DFT results

Crystal, Case, Theory, Remark, Vibrational frequency below which modes carry 50% of the phonon heat flux [THz], MFP at the 50% point of the phonon thermal conductivity accumulation function [nm]
beta-silicon carbide, "point defect Ni_Si, q = +2, defect density 1×10²⁰ cm⁻³, RTA at 300 K, without phonon-carrier scattering", PBEsol (partly with r2SCAN force constants) + T-matrix and Boltzmann transport, "the same calculation in r2SCAN missed its lab check on dopants that give free carriers; the defect's scattering is probably a little low; may not be converged in the phonon mesh; from a small supercell, whose images affect the defect strongly", 2.9, 950